First-principles data

O vacancy decorated with 2 H near the interface of amorphous SiO2 on amorphous InGaZnO4 (model no. 2), at a depth of 1.7 Å in amorphous SiO2 from interface 1 by TASK (remark: one site in one model; shallow levels aren't counted; the passivant doesn't stay bonded at the defect; includes a wider rearrangement of the stack; its depth differs with its charge) => equilibrium charge state for EF = E_VBM of a-InGaZnO4 4 e, equilibrium charge state at EF = EC in a-InGaZnO4 0.00 e
α-quartz SiO2(10-10) with 7.6 vicinal silanols per nm², Cl atom (in Cl3Hf; bonded to Hf; accepting an H bond from O; one of 3 alike) of the adsorbed product of the step O-H* + HfCl4 → O-HfCl3* + HCl, θ = 0.76 nm⁻² by r2SCAN ΔSCF on r2SCAN+rVV10 geometries (remark: not checked against measurements; the product may have lower forms) => Cl 2p3/2 core-level shift with respect to Hf-bound Cl in gaseous HfCl4 -1.61 eV, Cl 2p3/2 XPS shift due to initial-state effects, relative to Hf-bound Cl in HfCl4 vapor -0.89 eV, final-state component ΔE_final of the Cl 2p3/2 shift from Cl bonded to Hf in HfCl4 gas -0.72 eV
wurtzite GaN (#186), Cu incorporated on the Ga sublattice, total spin moment of 3 μB in the +1 charge state and 2 μB in the 0 charge state by r2SCAN + one-dimensional multiphonon theory with HSE06 coupling (remark: near or past the s-wave limit, so it only shows fast capture; such values missed their lab check badly, and real capture can be far faster) => direct multiphonon hole capture cross-section at 300 K, charge state 0 4.8e-15 cm²
zincblende InAs, Ge incorporated on the In sublattice, N_defect = 1e20 cm^-3, charge state +1, free-carrier scattering omitted by PBEsol (partly with r2SCAN force constants) + T-matrix and Boltzmann transport (remark: the same calculation in r2SCAN missed its lab check on dopants that give free carriers; the host's gap nearly or wholly closes in this functional) => lattice thermal conductivity at 300 K with defect scattering from the mass difference only 19.1 W/m·K
bare W(110), reaction EtOH → C2H5O* + H* (by C-H scission; EtOH = ethanol), 1.13 nm² cell, gas at 10 Pa by transition-state theory on rev-vdW-DF2//r2SCAN+rVV10 (remark: this method missed its lab check on sticking probabilities; with estimated vibrations) => decadic logarithm of the rate coefficient in s⁻¹ for reaction out of the adsorbed state at 250 °C 7.5
Σ9 (221)[1-10] symmetric tilt grain boundary in CsCl-type NiAl, pulled along its normal at 0 K with the lateral lattice held, 56-site bicrystal 4.0 Å across at its narrowest with boundaries 14 Å apart, 450 eV cutoff, strain counted from the clean bicrystal's length by r2SCAN (remark: a lower structure of the boundary may exist) => distance between the Al-Ni neighbours that the load stretches most (at 0% strain) 2.55 Å, largest void radius at 0% strain (measured to the nearest nucleus) 2.1 angstrom
the gas-phase reaction Zr(NHiPr)(NMe2)3 → Zr(NMe2)3 + NHiPr by a collision-limit estimate on ωB97M-V//PBE0-D3(BJ) (remark: not checked against measurements) => upper limit of log10 k∞ (k∞ in s⁻¹) at 200 °C -24.1, upper limit of log10 k∞ (k∞ in s⁻¹) at 300 °C -16.4, upper limit of log10 k∞ (k∞ in s⁻¹) at 400 °C -11.0
clean (100) surface of silicon with p(2×2) ordering of buckled dimers, C atom (bonded to H, N and C; one of 2 alike) of intact adsorbed pyridine, θ = 0.85 nm⁻² by r2SCAN on r2SCAN+rVV10 geometries (remark: less sure, as electrons probably drifted into a level that the hole pulls down) => QTAIM charge of C in the presence of the core hole, including the hole's charge -0.76 e, gain in QTAIM electron population of the adsorbate due to the core hole (exaggerates the charge transfer) 0.57
2H-AlN, vanadium incorporated on the Al sublattice, N_defect = 1e20 cm^-3, charge state +2, free-carrier scattering omitted by PBEsol (partly with r2SCAN force constants) + T-matrix and Boltzmann transport (remark: the same calculation in r2SCAN missed its lab check on dopants that give free carriers) => mean phonon-defect scattering rate τ⁻¹ at 2 THz from the mass perturbation VM alone 0.12 ns⁻¹, mean phonon-defect scattering rate τ⁻¹ at 3 THz from the mass perturbation VM alone 0.70 ns⁻¹, mean phonon-defect scattering rate τ⁻¹ at 4 THz from the mass perturbation VM alone 2.9 ns⁻¹, mean phonon-defect scattering rate τ⁻¹ at 6 THz from the mass perturbation VM alone 43 ns⁻¹, mean phonon-defect scattering rate τ⁻¹ at 8 THz from the mass perturbation VM alone 40 ns⁻¹, mean phonon-defect scattering rate τ⁻¹ at 12 THz from the mass perturbation VM alone 32 ns⁻¹
gaseous PtI2, name: platinum diiodide by ωB97X-D3(BJ) => charge on the Pt atom from Hirshfeld population analysis (HPA) 0.11 e, Hirshfeld charge on each I atom -0.06 e, integrated spin density on the Pt atom (Hirshfeld partitioning) 1.09, spin population (Hirshfeld) of each iodine atom 0.45
amorphous InGaZnO4, H atom (of a hydroxyl; nearest O at 0.995 and 1.73 Å; its O has Ga at 1.87 Å (which has 5 O), In at 2.10 Å (6 O)) at interstitial H (charge +1; as a hydroxyl; nearest metals Ga at 2.3 Å, In at 2.6 Å, Ga at 2.6 Å, Zn at 2.7 Å and Ga at 2.9 Å) by r2SCAN (remark: such values missed their lab check, which had only other elements; a learned potential made the glass) => ²H quadrupole coupling C_Q (eQV_zz/h) 0.203 MHz, quadrupolar asymmetry parameter ηQ 0.12
In-Ga-Zn oxide (amorphous, 1:2:1 metal atomic ratio), Zn atom (bonded to 4 O; 3.26 Å from the defect) at an O vacancy holding one H (charge +1; as H on metal; the missing O was bonded to 2 In and 1 Ga; nearest metals In at 2.0 Å, In at 2.1 Å, Ga at 3.0 Å, In at 3.3 Å and Zn at 3.3 Å) by HSE06 on r2SCAN geometries (remark: such values missed their lab check; a learned potential made the glass) => ⁶⁷Zn quadrupole coupling constant (C_Q) -16.7 MHz
beta-Ga2O3 (C2/m), C on O's site next to a vacancy of O, charge 0, on the Ga site with 4 O at 1.84 to 1.87 Å, the O site with 3 Ga at 1.84 to 1.94 Å and the O site with 4 Ga at 1.87 to 2.07 Å, atom: Ga with 1 C at 1.92 Å and 4 O at 1.93 to 2.15 Å, 1.9 Å from the defect by r2SCAN => ground-state partial charge on gallium from Bader analysis 1.71 e, change in Ga Bader charge relative to the perfect crystal -0.29 e
3C-SiC, Mn incorporated on the Si sublattice, q = +1, 2 unpaired spins by PBEsol (remark: from a small supercell, whose images affect the defect strongly) => Mn–C interatomic distance (4 closest C neighbours) 1.89 angstrom, k_stretch(Mn–C) for the 4 nearest C atoms 10.3 eV/Å²
bare C54-TiSi2(001), reaction MoCl5 → MoCl4* + Cl* at a full inhibitor layer of acetylacetone (enol) (bound by Hacac → C5H7O2* + H*; 2.6 per nm²), less one molecule per cell,, 1.57 nm² cell by r2SCAN+rVV10 (remark: not checked against measurements; from a constrained structure, not a true saddle; the inhibitors move aside, over an unknown barrier; the slab has a lower form) => transition-state energy referenced to the reactants at infinite separation -5.33 eV, transition-state energy relative to the adsorbed state 0.29 eV, change in transition-state energy on inhibition, inhibited minus uninhibited, most favourable site on each surface 1.92 eV
formation of IrH(CH2CHCH2)Cl(CO)2 from Ir(CH2CHCH2)(CO)2 and HCl by gas-phase oxidative addition by ωB97X-D3(BJ) => S(TS) − S(separated reactants) at 298 K and 1 bar on the singlet spin surface -145.2 J/(mol K), ΔZPVE from the separated reactants to the singlet TS 1.6 kJ/mol